Computed values

Si: the Si(001) surface with 1 Cl, 1 P, 1 Si and 2 H added, structure 1e81c6 by PBEsol => energy relative to the starting structure -3.57 eV